We ran BEEF-vdW on a Ge-for-Ga substitution (site 1 of 3) in Ga3In3As2Sb4 (space group Pmm2) (on 1 of 6 sublattice sites) (remark: doubtful: it includes the strain energy of another functional's geometry) and found that its substitution energy is 0.7 eV.
We ran SevenNet-l3i5 (machine-learned potential) on TlNa2PO4 (space group I-42m) and found that its Voigt–Reuss–Hill shear modulus is 16.57 GPa, its modulus of elasticity (Hill average) is 44.53 GPa, its second-order elastic constant C11 is 91.65 GPa, its second-order elastic constant C12 is 33.32 GPa, its second-order elastic constant C13 is 39.48 GPa and its second-order elastic constant C33 is 46.42 GPa.
We ran HSE on a (11-20) slab of MgCa5 (space group P-6m2) (film 5.7 angstroms in thickness) and found that its DOS near EF (about ±0.2 eV) is 1.076 states/eV per atom.
When a (100) slab of InCd2CuS4 (space group I-42m) (film 14.1 angstroms in thickness) is calculated with vdW-DF2, the conduction band minimum below the vacuum level is 4.6 eV.